With PET-OMat-S (machine-learned potential), we obtain for Ta$_{5}$Ge$_{3}$ (I4/mcm) (+1.5% (001) biaxial strain, out-of-plane dimension fixed) an energy difference ΔE with respect to the unstrained lattice of 10.58 meV per atom and a mean in-plane normal stress in the tension-positive convention of 6.474 GPa.

With DFT (PBEsol), we obtain for Rb$_{6}$AuCuO$_{2}$ (P$\bar{6}$m2) (remark: doubtful) an electron effective mass m* of 0.57 mₑ.